Computed values

[MS2] MoPdZr₂ (No. 123): computed energy gap = 0.00 eV
[r²SCAN+rVV10] GeS₂ (No. 72), same cell size and shape as SiS₂: computed energy gap = 2.03 eV; vs lab value: unstrained GeS2 (phase not stated): band gap 3.4 eV
[DD-RSH-CAM+SOC] BiI₆Li₂Na (No. 146), -1.5% (0001) biaxial strain: computed energy gap = 2.91 eV
[HSE06] CdO (No. 36): computed energy gap = 1.11 eV; vs lab value: CdO (Fm-3m): optical gap 2.5 eV
[HSE06] F₆PbPt (No. 148): computed energy gap = 4.18 eV
[r²SCAN+SOC] Pt2CuAl3 (P4/mmm): computed energy gap = 0.00 eV
[r²SCAN] SrZn2Al2 (I4/mmm), on the lattice of LaZn2Al2: computed energy gap = 0.00 eV
[BEEF-vdW] GePPd₂Sr (No. 107): computed energy gap = 0.00 eV
[B3LYP+SOC] LuBS3 (C2/m): computed energy gap = 2.81 eV
[r²SCANh] chalcopyrite GeN₂Zn: computed energy gap = 2.80 eV; vs lab value: GeN2Zn (Pna21): band gap 3.3 eV (approximate value)
[HSE06] CdCu₂SSe₂SiTe (No. 8): computed energy gap = 1.58 eV
[HSE03+SOC] BaP (No. 189): computed energy gap = 1.08 eV
[r²SCAN+D3(BJ)] GaVO4 (Cmcm): computed energy gap = 3.58 eV
[OFR2] InNbNi₂ (No. 123): computed energy gap = 0.00 eV
[HSE06] ordered Sc₀.₄Ga₀.₂Al₀.₄N (No. 119), same cell size and shape as In₂GaAl₂N₅: computed energy gap = 3.62 eV
[HSE06] ordered Cd₀.₇₅Zn₀.₂₅S₀.₂₅Te₀.₇₅ (No. 160), +1.5% (112̄0) biaxial strain: computed energy gap = 1.02 eV
[LDA] CaCsH₆Ir (No. 216): computed energy gap = 2.69 eV
[PBEsol] ordered Cs₀.₂K₀.₂Na₀.₆H (No. 8): computed energy gap = 2.39 eV
[HISS] At₂Hg (No. 36): computed energy gap = 2.29 eV
[HSE06] B₂NP (No. 115), uniaxial strain ε = -2% along [001]: computed energy gap = 1.38 eV
[SOGGA] ordered In₀.₄Ga₀.₆P₀.₈Sb₀.₂ (No. 160), +1.6% (0001) biaxial strain: computed energy gap = 0.00 eV
[HSE12] CSi (No. 187), uniaxial strain ε = -3% along [0001]: computed energy gap = 2.70 eV; vs lab value: unstrained CSi (4H, P63mc): band gap 3.3 eV (approximate)
[r²SCAN+rVV10] Ni₅SeZn (No. 123): computed energy gap = 0.00 eV
[LDA] Ag2ZnSnS4 (Pc), +1.5% biaxial strain in the (001) plane, other dimensions held: computed energy gap = 0.47 eV
[DD-RSH-CAM] scheelite LuNbO4 (I41/a): computed energy gap = 6.79 eV
[GW (G₀W₀@HSE06)] lithium niobite (LiNbO₂), uniaxial strain ε = -1% along [112̄0]: computed energy gap = 2.65 eV
[HSE06] GaLiNiSr (No. 160): computed energy gap = 0.00 eV
[HSE06] Au2Cu (I4/mmm): computed energy gap = 0.00 eV
[PBEsol] rock-salt CTa (No. 225): computed energy gap = 0.00 eV
[vdW-DF2] NbW4Mo (C2/m), +3% uniaxial strain along [010], other dimensions held: computed energy gap = 0.00 eV
[r²SCAN+rVV10] CuOSeY (No. 129), under 10 GPa pressure: computed energy gap = 2.24 eV; vs lab value: CuOSeY (P4/nmm) at ambient pressure: optical gap 2.58 eV (polycrystal, bulk sample)
[PBEsol+SOC] Cd₅NiO₆ (No. 12): computed energy gap = 0.00 eV